crystal & case & functional & remark & absolute height of the 1st of 2 peaks in the oxygen K-edge absorption spectrum [Mb] & peak absorption cross section at the oxygen K edge (2nd peak out of 2) [Mb] \\
\hline
reduced-density amorphous InGaZnO$_4$ (ρ = 5.53 g cm⁻³) & O atom (of a hydroxyl; neighbours Ga at 1.95 Å (which has 4 O), Zn at 2.07 Å (5 O), Zn at 2.36 Å (5 O); H at 0.968 Å; 0.97 Å from the defect) at interstitial H (charge +1; as a hydroxyl; nearest metals Ga at 2.3 Å, Zn at 2.6 Å, Zn at 2.9 Å, Zn at 3.6 Å and Zn at 3.6 Å), broadening width 1 eV, energies corrected to reproduce the experimental peak in ZnO & LAK with a full core hole on r²SCAN geometries & not checked against measurements; a learned potential made the glass; includes a lasting rearrangement of the glass & 1.52 & 0.53 \\